Simulation summary

We ran HSE06 on Sr at the U position in C15 UAl₂ (1 in 8) (remark: doubtful: the cells may be in different spin or electronic states, so their differences needn't come from the stated change) and found that its DOS near EF (about ±0.4 eV) is 0.458 states/eV per atom, its near-EF spin polarization is 20.56 %, its net μ_spin per cell is 23.34 μ_B and its max. atomic spin moment ms is 2.683 μ_B.
When a neutral Ga antisite on the Pt site in Ga6 Pt1 Sr1 (P4/mmm, no. 123) (32-atom cell) is calculated with PBEsol (remark: doubtful), the DOS near EF (about ±0.4 eV) is 0.262 states/eV per atom.
We ran r2SCAN on Zr substituting for Ta (3-fold site) in Ta2NbN3 (P-6) (1 in 12) and found that its DOS near EF (about ±0.4 eV) is 0.090 states/eV per atom.
When Rh substituting for Ti in gamma-TiAl (P4/mmm) (25% Rh) is calculated with rSCAN, the DOS near EF (about ±0.4 eV) is 0.731 states/eV per atom.
When Sc at the Ti position in tetragonal Be₁₂Ti (1 in 4) is calculated with PBEsol, the DOS near EF (about ±0.4 eV) is 0.198 states/eV per atom.
When Fe1 In4 Mg12 Pd11 (C2/m, no. 12) is calculated with r2SCAN, the DOS near EF (about ±0.4 eV) is 0.362 states/eV per atom, the near-EF spin polarization is -4.50 % and the max. atomic spin moment ms is 2.838 μ_B.
We ran r2SCAN+SOC on Zn at the Mo position in β-MoB₂ (1 in 8) and found that its DOS near EF (about ±0.4 eV) is 0.226 states/eV per atom.
We ran HSE06 on Ir at the Co position in Co1 Pt3 (I4/mmm, no. 139) (1 in 8) and found that its DOS near EF (about ±0.4 eV) is 0.604 states/eV per atom, its near-EF spin polarization is -32.65 %, its net μ_spin per cell is 26.85 μ_B and its max. atomic spin moment ms is 2.474 μ_B.
When Au1 Ga2 Pt1 (Pmc2₁, no. 26) is calculated with optPBE-vdW, the DOS near EF (about ±0.4 eV) is 0.306 states/eV per atom.
We ran SCAN on a neutral Te vacancy in N2 Te1 Zr2 (P-3m1, no. 164) (30-atom cell) and found that its DOS near EF (about ±0.4 eV) is 0.189 states/eV per atom.
We ran LDA on a neutral Sc antisite on the Mg site in La5 Mg1 Sc2 (I4mm, no. 107) (32-atom cell) and found that its DOS near EF (about ±0.4 eV) is 1.350 states/eV per atom.
We ran HSEsol on Cu substituting for Au in Mg2AuGa2 (C2/m) (1 in 6) and found that its DOS near EF (about ±0.4 eV) is 0.262 states/eV per atom.